Compound & Space group & System & Functional & Density of states within about 0.4 eV of the Fermi energy [states/eV per atom] \\
\hline
Hg$_{4}$Ca$_{3}$Sr$_{3}$ & Amm2, #38 & - & LDA & 0.846 \\
TiZrN$_{2}$ & R$\bar{3}$m, #166 & hafnium substituting for titanium (HfTi), 1 in every 7 substituted & GGA-PBE & 0.402 \\
Ti$_{5}$HfC$_{3}$N$_{3}$ & Pm, #6 & neutral antisite nitrogen on the carbon sublattice (NC) (site 2 of 3), 24 atoms per supercell & GGA-PBE & 0.340 \\
Hf2Zr2CN3 & R-3m & O substituting for N (next to 3 Hf and 3 Zr), 16.7% O & r²SCAN+rVV10 & 0.286 \\